Compound & Space group & Method & Remark & Net moment [μB per atom] \\
\hline
orthorhombic TlBrCl & Fmm2, orthorhombic & HSEsol & - & 0.00 \\
orthorhombic Nd₃AuO & Cmcm, orthorhombic & r2SCAN & 4f moments left out & 0.00 \\
As2SeS2 & R-3m & HSE06+D3 & - & 0.00 \\
Cu2CoTeO6 & I212121 & r²SCAN+U & - & 0.00 \\
K2PdP2 & Cmcm & HSE06 & - & 0.00 \\
monoclinic NiVO₄ & C2/m, monoclinic & HSE06 & the magnetic order is undecided & 0.17 \\
rhombohedral Sr₄HfO₆ & R-3c, rhombohedral & r2SCAN & - & 0.00 \\
BaSnP & P4/nmm & r2SCAN & - & 0.00 \\
monoclinic AuAl & P2₁/m, monoclinic & PBEsol & - & 0.00 \\
monoclinic CaMg₃Si₄O₁₂ & C2, monoclinic & HSE06 & - & 0.00 \\
orthorhombic Ca₂ZnO₃ & Cmc2₁, orthorhombic & r2SCAN & - & 0.00 \\
tetragonal CuHg₂BS₄ & I-4, tetragonal & r2SCAN & - & 0.00 \\